First-principles data

W(001)/orthorhombic Hf0.5Zr0.5O2/W(001) stack with 6.0 extra O atoms per nm², Cl on O's site (1.5 Å into the orthorhombic Hf0.5Zr0.5O2 from the electrode's outer plane that the polarization points towards; nearest its centre are Cl at 0.0 Å, W at 2.4 Å and Zr at 2.5 Å) in a stack by PBEsol on r2SCAN geometries (remark: atoms' shifts narrowly missed their lab check; one small model of the interface; the stack has a lower, rebuilt form; includes a wider rearrangement of the stack) -> initial-state shift in the 4f binding energy of one tungsten atom caused by the defect centered 2.4 Å away -0.27 eV, initial-state shift in the 3d binding energy of one zirconium atom caused by the defect centered 2.5 Å away 0.08 eV, initial-state shift in the 4f binding energy of one tungsten atom caused by the defect centered 2.5 Å away -0.11 eV, defect-induced initial-state O 1s binding-energy shift for one atom 2.7 Å from the defect center (lower-valued of 2 site types at that distance) -0.22 eV, defect-induced initial-state O 1s binding-energy shift averaged over 2 atoms 2.7 Å from the defect center (higher-valued of 2 site types at that distance) 0.18 eV, initial-state shift in the 1s binding energy of one oxygen atom caused by the defect centered 2.8 Å away 0.06 eV